Calculations on a neutral missing indium atom (site 1 of 2) in monoclinic ordered CuIn0.75Al0.25O2 (C2/m) (32-atom host supercell, chemical potentials taken from the elemental phases) with GGA-PBEsol yield a formation energy of 5.24 eV.
With r²SCAN+rVV10, we obtain for a neutral missing iron atom in monoclinic NiFeHf6 (C2/m) (32-atom host supercell, chemical potentials taken from the elemental phases) a formation energy of 0.75 eV.
Calculations on a neutral missing gallium atom (site 2 of 2) in tetragonal ordered In0.5Ga0.5As (I-42m) (32-atom host supercell, chemical potentials taken from the elemental phases) with rev-vdW-DF2 (remark: doubtful: it includes the strain energy of another functional's geometry) yield a formation energy of 2.70 eV.
Calculations on a neutral C vacancy (site 2 of 3) in NbTi5C6 (P-3m1) (48-atom cell, from the pure elements) with HSE (remark: doubtful: it includes the strain energy of another functional's geometry) yield a formation energy of 1.09 eV.